clean Cu(111), reaction Ru(EtCp)2 → C14H17Ru* + H* (by C-H scission; Ru(EtCp)2 = bis(ethylcyclopentadienyl)ruthenium) at a full inhibitor layer of butanoic acid (bound by nPrCOOH → C4H7O2* + ½ H2; 6.1 per nm²), less one molecule per cell,, 1.48 nm² supercell / r²SCAN+rVV10 (remark: an unconfirmed saddle; the inhibitors move aside, over an unknown barrier) / reacting C-H distance at the transition state 1.84 Å / reacting H-Cu distance at the transition state 1.82 Å / reacting C-Cu distance at the transition state 2.20 Å
amorphous SiO₂ with 4.1 OH/nm², reaction O-H* + Hf(NMe2)4 → O-Hf(NMe2)3* + HNMe2 (Hf(NMe2)4 = tetrakis(dimethylamido)hafnium) at a full inhibitor layer of (dimethylamino)dimethyl(octyl)silane (bound by SiMe2(nOct)(NMe2) + H* → SiC10H23* + C2H7N; 2.8 per nm²), 1.45 nm² periodic slab, gas held at 10 Pa / transition-state theory on ωB97M-V//r²SCAN+rVV10 (remark: not checked against measurements; a higher saddle may lie on the way; an unconfirmed saddle; one patch of a glass that a learned potential made; the slab has a lower form; with estimated vibrations) / Arrhenius activation energy of the reaction from the adsorbed state (250 °C) 2.45 eV / log10 of the rate constant of the reaction from the adsorbed state in s⁻¹ (250 °C) -13.7 / log10 of the reaction probability per collision (250 °C) -22.7
aminated monoclinic HfO₂(001) with 3.8 × 10¹⁴ cm⁻² bridging NH₂ and 3.8 × 10¹⁴ cm⁻² bridging OH, RuO4 adsorbed, 1.06 nm² periodic slab, gas held at 10 Pa / transition-state theory on rev-vdW-DF2//r²SCAN+rVV10 (remark: not checked against measurements; includes a rearrangement of the surface; the slab has a lower form) / log10 of the equilibrium fractional coverage by the intact molecule, ignoring reactions (250 °C) -7.5
pristine TiN(100), reaction Hf(MeCp)2Me2 → Hf(MeCp)Me2* + MeCp* (Hf(MeCp)2Me2 = dimethylbis(methylcyclopentadienyl)hafnium), 1.78 nm² periodic slab, gas held at 10 Pa / transition-state theory on rev-vdW-DF2//r²SCAN+rVV10 (remark: this method missed its lab check on sticking probabilities; with estimated vibrations) / log10 of the rate constant of the reaction from the adsorbed state in s⁻¹ (250 °C) -1.0
clean W(110), HfCl4 adsorbed on a full inhibitor layer of acetone (bound by acetone → C3H5O* + ½ H2; 4.7 per nm²), less one molecule per cell,, 1.48 nm² supercell / transition-state theory on r²SCAN+rVV10 (remark: not checked against measurements; with estimated vibrations) / Arrhenius activation energy of molecular desorption (250 °C) 0.56 eV / log10 of the prefactor of molecular desorption in s⁻¹ (250 °C) 16.5 / log10 of the rate constant of molecular desorption in s⁻¹ (150 °C) 9.7 / log10 of the rate constant of molecular desorption in s⁻¹ (250 °C) 11.0 / log10 of the rate constant of molecular desorption in s⁻¹ (350 °C) 11.9
bare Ru(10-10), reaction MoO2Cl2 → MoO2Cl* + Cl* at a full inhibitor layer of aniline (bound by aniline → C6H6N* + ½ H2; 3.3 per nm²), 0.92 nm² cell, gas at 10 Pa / transition-state theory on r²SCAN+rVV10 (remark: not checked against measurements; an unconfirmed saddle; r2SCAN+rVV10's magnetism here may be an artefact; the inhibitors move aside, over an unknown barrier; the product can fall back, so it assumes a further step that takes 1 s; with estimated vibrations) / log10 of the net rate per site in s⁻¹, ignoring competing reactions (250 °C) -10.6 / log10 of the net rate per site in s⁻¹, ignoring competing reactions (400 °C) -11.2 / log10 of the net rate per site in s⁻¹, ignoring competing reactions (550 °C) -11.6